First-principles data

[LAK on r2SCAN geometries] amorphous In-Zn-O with In:Zn = 2:1, O atom (bonded to 2 In and 2 Zn at 1.92 to 2.50 Å), defect-free, quenched sample 5 (remark: such values missed their lab check; a learned potential made the glass): quadrupole coupling C_Q of ¹⁷O = -2.26 MHz
[HSE06 on r2SCAN geometries] amorphous In-Ga-O with In:Ga = 1:5, O atom (bonded to 1 In and 2 Ga; 2.59 Å from the defect) at an O vacancy holding two H (charge 0; as two H on metals; the missing O was bonded to 1 In and 2 Ga; nearest metals Ga at 1.6 Å, Ga at 2.1 Å, In at 2.4 Å, Ga at 3.2 Å and Ga at 3.6 Å) (remark: such values missed their lab check; a learned potential made the glass): quadrupole coupling C_Q of ¹⁷O = 4.52 MHz